{"formula": "a-InGaZnO (In:Ga:Zn = 3:2:1)", "case": "In atom (neighbours O at 2.09, 2.13, 2.15, 2.18 and 2.19 Å; nearest metal In at 3.24 Å; 2.34 Å from the defect) at an O vacancy (charge +1; the missing O was bonded to 3 In; nearest metals In at 2.1 Å, In at 2.2 Å, In at 2.3 Å, Ga at 3.0 Å and Ga at 3.4 Å)", "xc": "LAK on r²SCAN geometries", "remark": "a learned potential made the glass; it may ionize in a larger cell; this form is never the stable one in HSE06", "s-like net spin within the atom's PAW radius [electrons]": 0.005, "l = 1 projected spin population in the atom's PAW augmentation sphere [electrons]": 0.004, "d component of the site-projected spin magnetisation (PAW sphere) [electrons]": 0.004}
{"formula": "InGaZnO4 with an amorphous structure", "case": "Zn atom (neighbours O at 1.91, 1.93, 1.96 and 2.00 Å; nearest metal Zn at 2.96 Å; 6.22 Å from the defect) at interstitial H (charge 0; as H on metal; nearest metals Zn at 1.6 Å, In at 2.0 Å, Zn at 2.5 Å, Zn at 2.7 Å and Ga at 3.0 Å)", "xc": "LAK on r²SCAN geometries", "remark": "a learned potential made the glass; the structure isn't a minimum in HSE06; this form is never the stable one in HSE06", "s-like net spin within the atom's PAW radius [electrons]": -0.001, "l = 1 projected spin population in the atom's PAW augmentation sphere [electrons]": 0.000, "d component of the site-projected spin magnetisation (PAW sphere) [electrons]": 0.013}
{"formula": "a-InGaZnO (In:Ga:Zn = 1:4:1)", "case": "H atom (neighbours Zn at 1.70 Å (which has 3 O), In at 2.04 Å (4 O); nearest O at 2.66 and 2.71 Å) at an O vacancy holding one H (charge 0; as H on metal; the missing O was bonded to 1 In, 1 Ga and 1 Zn; nearest metals Ga at 1.7 Å, In at 1.8 Å, Zn at 2.1 Å, Ga at 3.5 Å and Zn at 3.6 Å)", "xc": "r²SCAN", "remark": "a learned potential made the glass; it may ionize in a larger cell; this form is never the stable one in HSE06", "s-like net spin within the atom's PAW radius [electrons]": 0.076}
{"formula": "a-InGaZnO (In:Ga:Zn = 1:3:2)", "case": "H atom (neighbours Zn at 1.85 Å (which has 4 O); nearest O at 2.33 and 2.50 Å) with the most spin in its sphere at interstitial H (charge 0; as H on metal; nearest metals Zn at 1.9 Å, Zn at 2.5 Å, Ga at 2.5 Å, Zn at 2.7 Å and Ga at 3.0 Å)", "xc": "LAK on r²SCAN geometries", "remark": "a learned potential made the glass; the structure isn't a minimum in HSE06; this form is never the stable one in HSE06", "s-like net spin within the atom's PAW radius [electrons]": 0.285}
{"formula": "gallium zinc oxide (amorphous, 1 Ga per 1 Zn)", "case": "Zn atom (neighbours O at 1.95, 1.97, 2.00 and 2.04 Å; nearest metal Ga at 2.97 Å; 2.4 Å from the defect) at an O vacancy holding one H (charge 0; as H on metal; the missing O was bonded to 2 Ga and 1 Zn; nearest metals Zn at 1.8 Å, Ga at 1.9 Å, Zn at 2.5 Å, Ga at 2.8 Å and Ga at 3.3 Å)", "xc": "r²SCAN", "remark": "a learned potential made the glass; this form is never the stable one in HSE06", "s-like net spin within the atom's PAW radius [electrons]": 0.003, "l = 1 projected spin population in the atom's PAW augmentation sphere [electrons]": 0.002, "d component of the site-projected spin magnetisation (PAW sphere) [electrons]": 0.002}
{"formula": "amorphous In-Ga-Zn oxide (In:Ga:Zn = 2:1:1)", "case": "O atom (neighbours Zn at 1.90 Å (which has 3 O), In at 2.10 Å (4 O), Ga at 2.16 Å (4 O), In at 2.37 Å (6 O); 2.61 Å from the defect) at an O vacancy (charge +1; the missing O was bonded to 1 In, 1 Ga and 1 Zn; nearest metals Ga at 1.8 Å, In at 2.3 Å, Zn at 2.6 Å, Ga at 3.4 Å and Zn at 3.5 Å)", "xc": "r²SCAN", "remark": "a learned potential made the glass; it may ionize in a larger cell; this form is never the stable one in HSE06", "s-like net spin within the atom's PAW radius [electrons]": 0.013, "l = 1 projected spin population in the atom's PAW augmentation sphere [electrons]": 0.079}
{"formula": "a-InGaZnO (In:Ga:Zn = 1:2:1)", "case": "Ga atom (neighbours O at 1.80, 1.85 and 1.86 Å; nearest metal Zn at 2.81 Å; 1.59 Å from the defect) with the most spin in its sphere at an O vacancy holding one H (charge 0; as H on metal; the missing O was bonded to 2 Ga and 1 Zn; nearest metals Ga at 1.6 Å, Zn at 2.1 Å, Ga at 2.3 Å, Ga at 3.1 Å and Zn at 3.1 Å)", "xc": "LAK on r²SCAN geometries", "remark": "a learned potential made the glass; this form is never the stable one in HSE06", "s-like net spin within the atom's PAW radius [electrons]": 0.079, "l = 1 projected spin population in the atom's PAW augmentation sphere [electrons]": 0.107, "d component of the site-projected spin magnetisation (PAW sphere) [electrons]": 0.011}
{"formula": "a-InGaZnO (In:Ga:Zn = 1:1:2)", "case": "Zn atom (neighbours O at 1.90, 1.92, 1.94 and 2.05 Å; nearest metal Zn at 3.01 Å; 5.85 Å from the defect) at interstitial H (charge 0; as H on metal; nearest metals Zn at 1.7 Å, In at 1.8 Å, Zn at 2.7 Å, Ga at 3.3 Å and In at 3.4 Å)", "xc": "HSE06 on r²SCAN geometries", "remark": "a learned potential made the glass; the structure isn't a minimum in HSE06; this form is never the stable one in HSE06", "s-like net spin within the atom's PAW radius [electrons]": -0.003, "l = 1 projected spin population in the atom's PAW augmentation sphere [electrons]": 0.001, "d component of the site-projected spin magnetisation (PAW sphere) [electrons]": 0.014}
{"formula": "a-InGaZnO (In:Ga:Zn = 2:1:2)", "case": "Ga atom (neighbours O at 1.83, 1.84 and 1.86 Å; nearest metal In at 3.04 Å; 1.63 Å from the defect) with the most spin in its sphere at an O vacancy (charge +1; the missing O was bonded to 2 Ga and 1 Zn; nearest metals Ga at 1.6 Å, Ga at 1.9 Å, Zn at 2.1 Å, Zn at 3.0 Å and In at 3.2 Å)", "xc": "r²SCAN", "remark": "a learned potential made the glass; this form is never the stable one in HSE06", "s-like net spin within the atom's PAW radius [electrons]": 0.051, "l = 1 projected spin population in the atom's PAW augmentation sphere [electrons]": 0.075, "d component of the site-projected spin magnetisation (PAW sphere) [electrons]": 0.012}
{"formula": "indium gallium oxide (amorphous, 1 In per 2 Ga)", "case": "O atom (neighbours Ga at 1.86 Å (which has 5 O), Ga at 1.90 Å (5 O), In at 2.12 Å (4 O); 3.18 Å from the defect) at an O vacancy (charge +1; the missing O was bonded to 1 In and 3 Ga; nearest metals In at 2.0 Å, Ga at 2.1 Å, Ga at 2.2 Å, Ga at 2.4 Å and Ga at 3.1 Å)", "xc": "LAK on r²SCAN geometries", "remark": "a learned potential made the glass; this form is never the stable one in HSE06", "s-like net spin within the atom's PAW radius [electrons]": 0.010, "l = 1 projected spin population in the atom's PAW augmentation sphere [electrons]": 0.067}
{"formula": "indium gallium oxide (amorphous, 3 In per 1 Ga)", "case": "In atom (neighbours O at 2.06, 2.08, 2.08 and 2.17 Å; nearest metal Ga at 3.15 Å; 2.14 Å from the defect) with the most spin in its sphere at an O vacancy (charge +1; the missing O was bonded to 3 In; nearest metals In at 2.1 Å, In at 2.3 Å, In at 2.4 Å, In at 2.8 Å and Ga at 3.7 Å)", "xc": "HSE06 on r²SCAN geometries", "remark": "a learned potential made the glass; it may ionize in a larger cell; this form is never the stable one in HSE06", "s-like net spin within the atom's PAW radius [electrons]": 0.047, "l = 1 projected spin population in the atom's PAW augmentation sphere [electrons]": 0.032, "d component of the site-projected spin magnetisation (PAW sphere) [electrons]": 0.012}
{"formula": "gallium zinc oxide (amorphous, 1 Ga per 2 Zn)", "case": "O atom (neighbours Ga at 1.83 Å (which has 4 O), Ga at 1.87 Å (3 O), Zn at 2.07 Å (5 O); 3.2 Å from the defect) at an O vacancy (charge +1; the missing O was bonded to 2 Ga and 2 Zn; nearest metals Zn at 1.7 Å, Ga at 1.8 Å, Ga at 2.2 Å, Zn at 2.9 Å and Ga at 3.6 Å)", "xc": "r²SCAN", "remark": "a learned potential made the glass; this form is never the stable one in HSE06", "s-like net spin within the atom's PAW radius [electrons]": 0.004, "l = 1 projected spin population in the atom's PAW augmentation sphere [electrons]": 0.063}